Computed values

scandium aluminate (ScAlO₃) (R3c), +1% biaxial strain parallel to (0001) by rigid-ion Morse (force field) → ΔE vs. the undeformed cell 2.963 meV/atom, average in-plane stress (tensile positive) 4.679 GPa
Cs₂PdI₆ (Fm3̄m), +1% strain applied along the [110] axis by MACE-MPA-0 (machine-learned potential) → ΔE vs. the undeformed cell 0.088 meV/atom, stress along the uniaxial loading direction (positive for tension) 0.063 GPa
4H-elemental silver (P6₃/mmc), -1.2% biaxial strain parallel to (0001) by EAM (force field) → ΔE vs. the undeformed cell 2.761 meV/atom, average in-plane stress (tensile positive) -2.217 GPa
Pb₂SiSe₄ (P2₁/c), under uniaxial strain of +3% in the [001] direction, other dimensions fixed by GFN1-xTB (tight binding) → ΔE vs. the undeformed cell 4.586 meV/atom, stress along the uniaxial loading direction (positive for tension) 1.804 GPa
Sn₂Si₃Ge₅ (Imm2), +3% strain applied along the [010] axis by GFN1-xTB (tight binding) → ΔE vs. the undeformed cell 5.904 meV/atom, stress along the uniaxial loading direction (positive for tension) 2.516 GPa
TiRuO₄ (P4̄2₁m), -1% strain applied along the [001] axis by SevenNet-0 (machine-learned potential) → ΔE vs. the undeformed cell 0.585 meV/atom, stress along the uniaxial loading direction (positive for tension) -1.739 GPa
WMoS₃Se (P3m1), +0.8% biaxial strain parallel to (0001) by GFN1-xTB (tight binding) → ΔE vs. the undeformed cell 1.399 meV/atom, average in-plane stress (tensile positive) 1.555 GPa
zinc germanium nitride (ZnGeN₂) (R3m), -1.6% biaxial strain parallel to (0001) by DFT-LDA → ΔE vs. the undeformed cell 7.322 meV/atom, average in-plane stress (tensile positive) -6.497 GPa
HfTiGe₂ (Pmma), +1.2% biaxial strain parallel to (001) by MACE-MPA-0 (machine-learned potential) (remark: doubtful) → ΔE vs. the undeformed cell 4.115 meV/atom, average in-plane stress (tensile positive) 2.986 GPa
Mg2Pb3S4Se (Imm2), +2.25% shear strain between [001] and [100] by PET-OMat-S (machine-learned potential) → ΔE vs. the undeformed cell -1.810 meV/atom, shear stress 0.089 GPa
MgHgZnS₃ (P3m1), -2.4% biaxial strain parallel to (0001) by DFT-LDA → ΔE vs. the undeformed cell 8.968 meV/atom, average in-plane stress (tensile positive) -2.689 GPa
AuScSe₂ (P3m1), (112̄0) in-plane biaxial strain of +2.4%, no out-of-plane cell relaxation by PET-OMAD-S (machine-learned potential) → ΔE vs. the undeformed cell 4.936 meV/atom, average in-plane stress (tensile positive) 1.286 GPa
Fe2Pt3Ni3 (P-4m2), -2% biaxial strain in the (001) plane by EAM (force field) → ΔE vs. the undeformed cell 4.729 meV/atom, average in-plane stress (tensile positive) -3.272 GPa
CdZnO2 (P3m1), +1.5% uniaxial strain along [0001] by DFT (PBEsol) → ΔE vs. the undeformed cell 1.100 meV/atom, stress along the uniaxial loading direction (positive for tension) 1.786 GPa
corundum vanadium trioxide (R3̄c), (101̄0) in-plane biaxial strain of -3%, no out-of-plane cell relaxation by MACE-MPA-0 (machine-learned potential) → ΔE vs. the undeformed cell 26.22 meV/atom, average in-plane stress (tensile positive) -14.28 GPa
K₅AuAs₂ (P6₃/mmc), (101̄0) in-plane biaxial strain of +1.6%, no out-of-plane cell relaxation by DFT (PBEsol) → ΔE vs. the undeformed cell 2.255 meV/atom, average in-plane stress (tensile positive) 0.685 GPa